{"formula": "As2 Ba1 Ni1 Ti1", "case": "thin (100)-oriented layer, about 12 Å thick, with hafnium in place of the outermost titanium", "xc": "HISS", "magnetic moment [Bohr magnetons per atom]": 0.00}
{"formula": "Au2 Y3 Zn1(110) surface", "sg": "P4/mmm, #123", "case": "10.1 Å thick", "xc": "DFT-HSE06", "density of electronic states g(E) within roughly 0.2 eV on either side of the Fermi level [states/eV per atom]": 0.623}